| Crystal | Space group | Functional | E_vac − E_F [eV] |
|---|---|---|---|
| (001) monoclinic Fe3Al4 surface | C2/m | r2SCAN | 4.32 |